DFT results

ωB97M-V//ωB97X-D3(BJ) predicts that the reaction TeO2(OH)2⁺(g) → TeO(OH)2⁺(g) + O(g) (remark: not checked against measurements; unsure, as CCSD(T) disagrees) has a dissociation energy at 0 K of 1.03 eV. HISS predicts that P on O's site in InGaZnO4 (P2/m) (with its cations ordered, on the O site with 2 Ga + 2 Zn neighbours at a mean 2.03 Å, net spin 1 μB at charge 0 and 0 μB at charge -1, in a metastable form at charge -1) (remark: one charge is never the lowest (negative U); such values missed their lab check) has a relaxation energy (charge 0, from the geometry of charge -1) of 1.14 eV, a Huang Rhys factor (charge 0, from the geometry of charge -1) of 51, an effective phonon energy (charge 0, along the 0/-1 configuration coordinate) of 19 meV, a relaxation energy (charge -1, from the geometry of charge 0) of 1.07 eV, a Huang Rhys factor (charge -1, from the geometry of charge 0) of 50 and an effective phonon energy (charge -1, along the 0/-1 configuration coordinate) of 18 meV. HSE06 hybrid DFT gives Sb atom adsorbed on the surface of a freestanding 1T-SnSe2 monolayer (remark: a carrier spreads over the cell; such sites, shapes and spins missed their lab check) a net spin moment (charge 0) of 1 μB, a distance from the Sb atom to its nearest neighbour, Se (charge 0) of 2.73 Å, a height of the Sb atom above the sheet's outer atomic plane (charge 0) of 0.69 Å and a Bader charge of the Sb atom (charge 0) of 0.76 e. detailed balance with unit sticking on r2SCAN+rVV10//rev-vdW-DF2 predicts that HN(CH3)2* on Ru(10-11) (remark: the same calculation in rev-vdW-DF2 missed its lab check on binding energies) has a log10 of the desorption rate constant in s⁻¹ (200 °C) of -0.3, a log10 of the desorption rate constant in s⁻¹ (300 °C) of 2.7 and a log10 of the desorption rate constant in s⁻¹ (400 °C) of 4.7. r2SCAN+rVV10//rev-vdW-DF2 gives the reaction Ti(NH2)CpCl* → TiCp(NH)Cl* + H* on N/Ti-terminated TiN(100) (remark: this method puts whole depositions too far uphill) a reaction energy (each species adsorbed separately) of 0.36 eV. HSE06 hybrid DFT predicts that a K interstitial (K_i) in monoclinic Ga2O3 (in the energetically most favorable arrangement on its migration route) (remark: a rival form or path lies close; not checked against measurements) has a lowest principal value of the elastic dipole (positive if it expands the crystal) (charge +1, Fermi level at the valence band top) of 18.8 eV, a middle principal value of the elastic dipole (positive if it expands the crystal) (charge +1, Fermi level at the valence band top) of 21.9 eV and a highest principal value of the elastic dipole (positive if it expands the crystal) (charge +1, Fermi level at the valence band top) of 34.0 eV. PBEsol on HSE06 geometries gives Ti on the Zr site (Ti_Zr) in monoclinic ZrO2 (charge +2, spin 1, about C1 symmetry, nucleus: Zr with 7 O at 2.02 to 2.33 Å, 2.33 Å from the atom with the most spin) (remark: hardly checked against measurements for such a metal; a lower, rearranged state exists; the isotropic part lacks core polarization) an axial ⁹¹Zr hyperfine coupling b (A∥ = a + 2b) of -0.16 MHz. transition-state theory on r2SCAN+rVV10 with PBEsol's prefactor gives a single W adatom on one layer of pseudomorphic Ru on Rh(111) (remark: not checked against measurements; the program warned about an electronic state; the slab's magnetism may be an artefact; the added element's arrangement is assumed) a rate per path of hopping in the easiest direction (25 °C) of 900 s⁻¹, a rate per path of hopping in the easiest direction (100 °C) of 70000 s⁻¹, a rate per path of hopping in the easiest direction (250 °C) of 9.9e+06 s⁻¹ and a rate per path of hopping in the easiest direction (400 °C) of 1.5e+08 s⁻¹. PBE0-D3(BJ)//ωB97X-D3(BJ) predicts that the polar dissociation of an isolated HfClBr2 molecule to HfBr2⁺ and Cl⁻ by electron impact (remark: not checked against measurements) has a thermochemical threshold energy at 0 K of 9.00 eV. B2GP-PLYP-D3(BJ)//ωB97X-D3(BJ) gives the reaction FeBr(CO)(g) + e⁻ → Fe(CO)⁺(g) + Br(g) + 2e⁻ (remark: not checked against measurements) a thermochemical threshold energy at 0 K of 10.98 eV. r2SCAN+rVV10 gives SiH2Cl2 adsorption on NH2- and H-covered Si(100)-2×1, one NH2 and one H per dimer, all NH2 on the same side of the row (molecular adsorbate, areal density 0.85 nm⁻²) (remark: not checked against measurements; at best metastable, as a reacted form is lower in r2SCAN+rVV10) an adsorption energy (negative if bound) of -0.48 eV. harmonic transition-state theory on rev-vdW-DF2 predicts that the NiSi(010) surface step CH2N(ad) → HCN(ad) + H(ad) (Ni/Si-terminated, cell edges b < a < c) (remark: this method missed its lab check on barriers) has a log10 of the forward rate constant in s⁻¹ (200 °C) of 3.8, a log10 of the forward rate constant in s⁻¹ (300 °C) of 5.5, a log10 of the forward rate constant in s⁻¹ (400 °C) of 6.7 and a log10 of the backward rate constant in s⁻¹ (300 °C, per site at unit coverages) of 4.9. r2SCAN ΔSCF on r2SCAN+rVV10 geometries gives a surface Ti atom (bonded to 6 Si, and to O and C of the adsorbate; level with the adsorbate-free surface's top heavy atom) beside reacted CoCp(CO)2 (split into C5H5Co (on Si and Ti), CO (on Ti) and CO (on Si and Ti)) on bare TiSi2 (001) substrate (C54 phase) (adsorbed at an areal density of 0.64/nm²) (remark: its lab check passed, but had no case like this; the thin slab distorts; the surface is metastable, as it has a lower form; other products may be lower) a core-level Ti 2p3/2 binding-energy shift (relative to the substrate's own line) of 0.66 eV, an initial-state part of the Ti 2p3/2 shift (relative to the substrate's own line) of 0.90 eV and a final-state (screening) part of the Ti 2p3/2 shift (relative to the substrate's own line) of -0.24 eV. PBEsol ΔSCF on r2SCAN+rVV10 geometries gives a surface W atom (bonded to 10 W, and to 2 C of the adsorbate; 0.1 Å above the adsorbate-free surface's top heavy atom; one of 3 alike) beside the adsorbed product of the step aniline → NHPh* + H* (aniline dissociates at a bond to H) on bare W(110) slab (adsorbed at an areal density of 0.88/nm²) (remark: its lab check passed, but had no case like this; the product may have lower forms) a core-level W 4f7/2 binding energy (from the Fermi level, calibrated to one measured line) of 31.18 eV and a core-level W 4f7/2 binding-energy shift (relative to the substrate's own line) of -0.21 eV. r2SCAN+rVV10 gives a 5-layer stack of BN in Ab Bc Ca Bc Cb stacking (registry given bottom first, anions in caps) a spacing between the facing atomic planes of layers 1 and 2 (from the bottom) of 3.277 Å, a spacing between the facing atomic planes of layers 2 and 3 (from the bottom) of 3.263 Å, a spacing between the facing atomic planes of layers 3 and 4 (from the bottom) of 3.261 Å and a spacing between the facing atomic planes of layers 4 and 5 (from the bottom) of 3.285 Å. DFT (PBEsol) gives F on the As site (F_As) in zinc-blende InAs (charge-neutral defect, F relaxed from the lattice site to an interstitial-like position next to a vacancy) (remark: the host's gap nearly or wholly closes in this functional; rough, as an atom is too loosely held to be harmonic) an on-site force constant of F (softest direction) of 0.7 eV/Å², an on-site force constant of F (intermediate direction) of 1.6 eV/Å² and an on-site force constant of F (stiffest direction) of 6.8 eV/Å². ωB97M-V//r2SCAN+rVV10 predicts that the reaction O-Si(SiCl3)Cl2* + NH3 → O-Si(SiCl3)Cl(NH2)* + HCl (co-reactant's ligand exchange; following O-H* + Si2Cl6 → O-Si(SiCl3)Cl2* + HCl; the grafted Si is bonded to one O of the surface; SiCl3 = trichlorosilyl) on alpha-cristobalite SiO2 (101) surface, single silanol coverage 4.9 /nm² (slab model with a 1.63 nm² lateral cell) (remark: not checked against measurements) has an adsorption energy before reaction (negative if bound) of -0.87 eV, a reaction energy (from the separated reactants to the separated products) of 0.16 eV, a reaction energy (from the separated reactants to the adsorbed products, before desorption) of -0.16 eV and a desorption energy of the gaseous product of 0.32 eV. ωB97M-V//r2SCAN+rVV10 gives tetrakis(dimethylamido)hafnium adsorbed on a full inhibitor layer of butyltrihydroxysilane (bound by Si(nBu)(OH)3 + NH2* → SiC4H11O3* + NH3; 3.4 per nm²) on NH2/NH-terminated amorphous Si3N4 (4.3 NH2/nm², 4.3 NH/nm²) (1.16 nm² of surface per supercell) (remark: not checked against measurements; one patch of a glass that a learned potential made; the slab has a lower form) a molecular adsorption energy (negative if bound) of -0.93 eV. ωB97M-V without VV10//ωB97X-D3(BJ) gives gaseous TeS2 (name: tellurium disulfide) a dipole moment of 2.35 D. rev-vdW-DF2 predicts that a vdW stack of 4 MoSe2 monolayers in an AbA/BcB/CbC/AcA arrangement (registry given bottom first, anions in caps) (remark: not checked against measurements) has a mean electrostatic potential at layer 2's atoms minus layer 1's (from the bottom) of -42.8 mV, a mean electrostatic potential at layer 3's atoms minus layer 2's (from the bottom) of 0.0 mV and a mean electrostatic potential at layer 4's atoms minus layer 3's (from the bottom) of 42.8 mV. r2SCAN+rVV10 predicts that a short-circuited SrRuO3/BaTiO3/SrRuO3 (001) capacitor with a tetragonal P4mm film and SrO-terminated electrodes (13 cation planes thick, ending in TiO2, cubic perovskite SrRuO3 strained to fit the film, abrupt single-domain model, planes counted from the interface that the polarization points away from) (remark: not checked against measurements) has a mean cation Bader charge in cation plane 13 of 2.30 e. LAK on r2SCAN geometries gives an O atom (bonded to 2 In, 1 Ga and 1 Zn; 3.48 Å from the defect) at interstitial H (charge +1; as a hydroxyl; nearest metals Zn at 2.3 Å, Ga at 2.5 Å, In at 2.7 Å, Zn at 2.8 Å and Ga at 3.0 Å) in amorphous In-Ga-Zn oxide (In:Ga:Zn = 1:2:1) (remark: such values missed their lab check; a learned potential made the glass; includes a lasting rearrangement of the glass) a quadrupole coupling C_Q of ¹⁷O of 1.32 MHz. HSE06 on r2SCAN geometries predicts that S substituting for N at the I1 intrinsic stacking fault on (0001) in GaN (P6_3mc) (defect charge of +1) (remark: not checked against measurements) has a segregation energy (on the site nearest the fault plane, negative if bound, from the side of the polar fault on which the guest's energy is lower) of 0.016 eV and a segregation energy (on the lowest site near the fault, negative if bound, from the side of the polar fault on which the guest's energy is lower) of -0.027 eV. RPBE//rev-vdW-DF2 predicts that the reaction NiCp2(g) + 3 SiH2I2(g) → NiSi2(s) + SiI2(g) + 5 C2H2(g) + 2 H2(g) + 2 HI(g) + 2 I(g) (remark: this method missed its lab check, putting depositions too far uphill) has an electronic reaction energy of 13.49 eV, a reaction free energy with each gas at 1 bar (200 °C) of 7.61 eV, a reaction free energy with each gas at 1 bar (300 °C) of 6.50 eV and a reaction free energy with each gas at 1 bar (400 °C) of 5.39 eV.